{"compound": "monoclinic Ga2Al3NP4", "space_group": "Cm", "system": "(100) in-plane biaxial strain of -1.5%, no out-of-plane cell relaxation", "method": "GGA-PBEsol", "effective mass of electrons [m0]": 0.51}
{"compound": "trigonal Hg2SeTe", "space_group": "P3m1", "method": "Stillinger-Weber (force field)", "lowest ω_opt(Γ) (< 0 if imaginary) [cm⁻¹]": 41.26}
{"compound": "hexagonal SnMoSe4", "space_group": "P-6m2", "system": "under an applied pressure of 6 GPa", "method": "vdW-DF", "volume [Å3/atom]": 22.9}
{"compound": "Ti3NiSi4", "space_group": "Pm", "method": "GGA-PBE", "electronic DOS in a window of about ±0.2 eV centered on the Fermi energy [states/eV per atom]": 0.482}
{"compound": "tetragonal LaRhSi3", "space_group": "I4mm", "method": "rev-vdW-DF2", "electronic DOS in a window of about ±0.2 eV centered on the Fermi energy [states/eV per atom]": 0.344}
{"compound": "orthorhombic W3SnS4Se4", "space_group": "Pmm2", "method": "vdW-DF-cx", "volume [Å3/atom]": 20.9}
{"compound": "hexagonal Mg2Ni3O8", "space_group": "P6_3mc", "method": "HSE06 hybrid DFT", "calculated bandgap [eV]": 2.02}
{"compound": "trigonal Ba2SrZr2SnO9", "space_group": "P3m1", "system": "under an applied pressure of 16 GPa", "method": "GGA-PBE", "a [angstrom]": 5.764, "c-axis lattice parameter [angstrom]": 7.046, "mass per unit volume [g/cm^3]": 6.613, "average nearest-neighbour interatomic distance [angstrom]": 2.197, "min. O–1NN distance [angstrom]": 2.020, "longest O bond length in the first coordination shell [angstrom]": 2.050}